Computed values

CaIrPtSi2(100) (space group P4/nmm, #129), 8.2 Å film; DFT (PBEsol); work function: 4.24 eV
Cd7HgS7Se (space group R3m, #160), neutral point defect Se_S (site 3 of 7), 48-atom cell, from the pure elements; hybrid DFT (HSE06) (remark: doubtful: it includes the strain energy of another functional's geometry); defect formation energy: 0.07 eV
GeSi2N4 (space group P2_1/m, #11), point defect Ga_Si (site 2 of 2), 12.5% Ga; hybrid DFT (HSE06); theoretical widest gap near the Fermi level: 3.864 eV; theoretical gap between filled and empty levels: 0.380 eV; net spin moment of the cell: 1 μB; largest spin moment on one atom: 0.461 μB
ordered Sn0.25Ge0.625Si0.125 (space group Pmm2, #25), neutral point defect Sn_Ge (site 1 of 5), 32-atom cell, from the pure elements; DFT-LDA; defect formation energy: 0.18 eV
Mg2CoBr6 (space group P-31m, #162), 2D form, 1 layer; vdW-DF2; net moment: 0.33 μB per atom
AgBi2Se3Cl(010) (space group P2_1/m, #11), 8.2 Å film; PET-MAD-S 1.6 (machine-learned potential); surface energy: 0.33 J/m²
In3GaAs2Sb2(100) (space group C2/m, #12), 13.4 Å film; DFT (PBEsol); density of states within about 0.2 eV of the Fermi level: 0.349 states/eV per atom
LaAgAsF, (100) film, about 8 Å thick (on the ordered crystal's own axes), with H for the outermost F; DFT (PBEsol); work function: 3.69 eV
BaPtBi (space group P-6m2, #187), point defect K_Ba, 1 in 8; DFT (PBEsol); substitution energy: 1.80 eV
CaMgAgGa (space group F-43m), Au substituting for Ag, 1 in 8; optPBE-vdW (remark: doubtful: it includes the strain energy of another functional's geometry); substitution energy: -0.85 eV
alpha-iron disilicide(110), 11.4 Å film; hybrid DFT (HSE06); density of states within about 0.2 eV of the Fermi level: 0.211 states/eV per atom
A-type gadolinium sesquioxide(0001), 17.5 Å film; DFT (r2SCAN); net moment: 2.80 μB per atom
TiRhPtZn(100) (space group I-4m2, #119), 4.0 Å film; vdW-DF2; density of states within about 0.2 eV of the Fermi level: 0.717 states/eV per atom
WRh8 (space group I4/mmm); PET-OMAD-S (machine-learned potential) (remark: without LO-TO splitting); top optical phonon: 244 cm⁻¹
ordered Hf0.5Zr0.5Zn2 (space group Immm, #71); OFR2; theoretical band gap: 0.00 eV
Ca3MgO4 (space group Pmmm), As substituting for O (site 2 of 3), 1 in 16; DFT (PBEsol); net spin moment of the cell: 1 μB; largest spin moment on one atom: 0.426 μB